DFT results

PtHfIrO6 (space group Pmn21) by DFT-r2SCAN => E_form -1.7 eV/atom
Sr3SnO4 (space group P4/mmm) by DFT-r2SCAN => E_form -2.4 eV/atom
MnTi2O6 (space group Pbcn) by DFT-HSE06 => E_form -2.6 eV/atom
LaGa3O6 (space group Pna21) by DFT-r2SCAN => E_form -2.5 eV/atom
GeNb2O5 (space group P21/c) by DFT-r2SCAN => E_form -2.4 eV/atom
YScO3 (space group R3c) by DFT-r2SCAN => E_form -3.8 eV/atom
T′-La4Ni3O8 by r2SCAN+U => E_form -2.7 eV/atom
BaMoS3 (space group Pm) by DFT-r2SCAN => E_form -1.5 eV/atom
Li2NiO2 (space group Immm) by r2SCANh => E_form -1.8 eV/atom
SrAg2F4 (space group I4/mmm) by r2SCAN+rVV10 => E_form -2.5 eV/atom
CuNi2PtO5 (space group P2/m) by r2SCAN+U => E_form -0.9 eV/atom
MnV3O6 (space group P1) by r2SCAN+U => E_form -2.4 eV/atom
Mo2CoSn (space group Pmmm) by DFT-r2SCAN => E_form 0.2 eV/atom
Au2TaF3 (space group C2/c), ISPIN = 1 by DFT-r2SCAN => E_form -2.0 eV/atom
LiTlRhMo2O3(PO4)3 (space group P21/m) by r2SCAN+U => E_form -2.1 eV/atom
Au2HgAs2 (space group C2/m) by r2SCAN+rVV10 => E_form 0.0 eV/atom
MgTi3N (space group Pm-3m) by DFT-r2SCAN => E_form -0.8 eV/atom
Hg3P2I2 (space group R-3m) by r2SCAN+rVV10 => E_form -0.2 eV/atom
Sn2VO3(BO3) (space group P-1) by r2SCAN+rVV10 => E_form -2.2 eV/atom
MoSe3 (space group P-62m) by r2SCAN+rVV10 => E_form -0.3 eV/atom
BiSc2F3 (space group P2/m) by r2SCAN+rVV10 => E_form -3.1 eV/atom
La2PtO5 (space group I4/mcm) by DFT-r2SCAN => E_form -2.4 eV/atom
ScSbSe2 (space group Pm) by r2SCAN+rVV10 => E_form -1.2 eV/atom
Ga2HfO3 (space group C2/m) by DFT-r2SCAN => E_form -2.1 eV/atom
Mn2HfTe4 (space group P2/m) by r2SCAN+rVV10 => E_form -0.7 eV/atom
BaAlRhO4 (space group P-1) by DFT-r2SCAN => E_form -2.4 eV/atom
MgB50C2 (space group P-42m) by DFT-r2SCAN => E_form -0.1 eV/atom
beta-CoSn3 by DFT-r2SCAN => E_form 0.1 eV/atom
BiW2O7 (space group P2/c) by r2SCAN+U => E_form -2.0 eV/atom
Sc3AlTe6 (space group P-1), no spin by r2SCAN+rVV10 => E_form -1.2 eV/atom
Ti2RuO6 (space group P-421m) by r2SCAN+U => E_form -2.6 eV/atom
GaTi3N2 (space group P63/mmc) by DFT-r2SCAN => E_form -1.5 eV/atom